La3Ge (space group P42/n), (110) surface / PBEsol / vacuum work function 2.76 eV